Calculated properties

Cu2AlGaSe2Te2 (space group C2) / HSE06 / theoretical band gap: 1.54 eV
RbCdF₂Cl (space group P4mm) / r2SCAN / theoretical band gap: 4.06 eV